Simulation summary

Task: estimate the HSE06 result for Sr2MnO3Br (P4/nmm).
Answer: calculated least direct gap 0.93 eV